ordered AgBr0.75Cl0.25 (Pm-3m) was studied in r²SCAN, where its theoretical bandgap energy equals 1.16 eV.